First-principles data

1. Al3V (I4/mmm), D022 structure, [110] tensile loading, all other stress components relaxed to zero: r2SCAN transverse strain (along [001], at 1% tensile strain) -0.2 %, transverse strain (along [001], at 2.5% tensile strain) -0.4 %, transverse strain (along [001], at 5% tensile strain) -0.9 %, transverse strain (along [001], at 7.5% tensile strain) -1.3 %, transverse strain (along [001], at 10% tensile strain) -1.8 %, transverse strain (along [001], at 12.5% tensile strain) -2.3 %